Calculations on intermetallic Mg16Ag23Zn8 (P2, No. 3) (ISPIN = 1) with r2SCAN yield a formation energy per atom of -0.1 eV atom⁻¹.
With r2SCAN, we obtain for CdZn4Te4S (I-4, No. 82) a mass per unit volume of 5.51 g/cm³, a formation energy ΔEcp relative to the most competing phases of 37 meV atom⁻¹ and a cohesive energy of the solid of 2.51 eV atom⁻¹.
Calculations on a (0 1 1)-oriented surface of ZrSi2O6 (C2/c, No. 15) with r2SCAN yield a surface energy per unit area of 1.4 J m-2.
Calculations on a (0 1 0)-oriented surface of perovskite YTiO3 with r2SCAN (remark: may be polar) yield a surface energy per unit area of 1.6 J m-2.